DFT results

According to MACE-MPA-0 (machine-learned potential), ordered Zn0.5Cd0.5SnO3 (R32, no. 155) (remark: doubtful: the cell and its end members may not have kept one structure) has an energy relative to the composition-weighted average of CdSnO3 and ZnSnO3 in their R-3c forms of 17.35 meV per atom.